First-principles data

We ran r2SCAN on Ag2MgGd (Fm-3m, cubic) and found that its reflectivity at 450 nm is 41 %, its reflectivity at 550 nm is 54 %, its reflectivity at 633 nm is 62 % and its reflectivity at 650 nm is 63 %.

We ran r2SCAN on AlCuMg14 (P-6m2, hexagonal) and found that its reflectivity at 450 nm is 89 %, its reflectivity at 550 nm is 89 %, its reflectivity at 633 nm is 89 % and its reflectivity at 650 nm is 89 %.

We ran r2SCAN on GaTi3O (Cmcm, orthorhombic) and found that its reflectivity at 450 nm is 49 %, its reflectivity at 550 nm is 52 %, its reflectivity at 633 nm is 52 % and its reflectivity at 650 nm is 52 %.

When Mg4AuZn (I422) is calculated with r2SCAN, the reflectivity at 450 nm is 79 %, the reflectivity at 550 nm is 84 %, the reflectivity at 633 nm is 85 % and the reflectivity at 650 nm is 86 %.

We ran r2SCAN+rVV10 on Sb (elemental antimony) (I41/amd, tetragonal) and found that its reflectivity at 450 nm is 83 %, its reflectivity at 550 nm is 87 %, its reflectivity at 633 nm is 89 % and its reflectivity at 650 nm is 89 %.

We ran r2SCAN on PtRh2Zr (P4/mmm, tetragonal) and found that its reflectivity at 450 nm is 57 %, its reflectivity at 550 nm is 51 %, its reflectivity at 633 nm is 46 % and its reflectivity at 650 nm is 48 %.

We ran r2SCAN on FeBaSi3 (I4mm, tetragonal) and found that its reflectivity at 450 nm is 50 %, its reflectivity at 550 nm is 45 %, its reflectivity at 633 nm is 47 % and its reflectivity at 650 nm is 48 %.

When AgRuLa2 (P4/mmm, tetragonal) is calculated with r2SCAN, the reflectivity at 450 nm is 55 %, the reflectivity at 550 nm is 54 %, the reflectivity at 633 nm is 51 % and the reflectivity at 650 nm is 51 %.